Computed values

Formula	Space group	System	Theory	Remark	Result	measured
Pb3CdSn2Te3Se3	Amm2	-	GGA-PBEsol	-	D_calc 7.510 g/cc; average nearest-neighbor distance ⟨d_NN⟩ 2.959 Å; a-axis lattice constant 6.156 Å; b lattice parameter 6.224 Å; unit-cell parameter c 18.37 Å; mean separation ⟨d⟩ between tellurium and its 6 closest neighbors 3.115 Å	-
nickel	-	(0001)-oriented slab, ca. 10 Å thick, outermost nickel exchanged for cobalt	GGA-PBEsol	-	computed VBM–CBM gap 0.0 eV	-
NaYAgIn	-	(110)-oriented slab, ca. 8 Å thick, outermost indium exchanged for zinc	GGA-PBEsol	-	DOS near E_F (about ±0.2 eV) 0.853 states/eV per atom	-
ordered Zr0.5Ti0.5Si(100) slab	Pmn21	5.6 Å thick film	GGA-PBE	-	γ_surf 1.8 J/m²	-
R8 germanium	-	-	GGA-PBE	-	DOS near E_F (about ±0.4 eV) 0.137 states/eV per atom	-
β-trisilicon tetranitride(0001) slab	-	7.3 Å thick film	GGA-PBE	-	γ_surf 2.7 J/m²	Si3N4 (phase not stated): mean surface energy 1.8 J/m² (clean powder surface)
AlBNP	Cm	(010) surface, 6.1 Å film	GGA-PBEsol	-	γ_surf 0.8 J/m²	-
ordered Ba0.5Sr0.5HfO3	I-42m	-	MACE-MPA-0 (machine-learned potential)	-	frequency of the lowest Γ-point optical mode (negative values denote imaginary frequencies) -40.85 cm^-1	-
NiRhCuAl	Pmm2	-	MACE-MPA-0 (machine-learned potential)	-	Hill-averaged shear modulus G_H 58.58 GPa; isotropic Young's modulus in the Voigt–Reuss–Hill (VRH) scheme 156.9 GPa; Poisson's ratio from the Hill-averaged bulk and shear moduli 0.339; isotropic aggregate V_P 5.398 km s⁻¹; polycrystalline shear wave velocity 2.663 km s⁻¹; θ_D from elastic constants 381.8 K	-
BaRh2AsP	I4mm	-	PET-MAD-S 1.6 (machine-learned potential)	-	cell volume per atom 21 Å³ per atom	-
WSiC2	P63mc	-	r²SCAN	-	DOS near E_F (about ±0.4 eV) 0.414 states/eV per atom	-
MgSn2O3	P21/m	-	GGA-PBE	-	shortest interatomic distance 1.990 Å	-
ZrTa2C3	Pmmm	neutral vacancy on the C sublattice (V(C)) (site 4 of 4), 24-atom supercell, referenced to the pure elements	GGA-PBE	-	E_f 0.3 eV	-
SnSe2	-	sheet	r²SCAN	-	computed largest spacing between adjacent energy levels near the Fermi level 1.061 eV; computed E_gap (HOMO-LUMO) 1.061 eV	-
BiInBr6	-	atomically thin sheet, in-plane strain ε_xx = ε_yy = +2.4%	GGA-PBEsol	-	ionization potential 7.2 eV	-
ordered In2Te1.5S1.5	P1	-	optB86b-vdW	doubtful: it includes the strain energy of another functional's geometry	E_form -0.4 eV atom⁻¹	-